First-principles data

Task: estimate the PBE0-D3(BJ) result for the gas-phase reaction WF6(PH3) → WF6 + PH3 (remark: a ligand is only loosely held).
Answer: initial-state W-P bond length for the ligand that is lost 4.661 Å, total Mayer-Wiberg bond order to the leaving ligand 0.00, q_Bader(LG), reactant (LG = leaving group) 0.02 e and bond snapping energy (electronic, unrelaxed fragments) 6 kJ mol⁻¹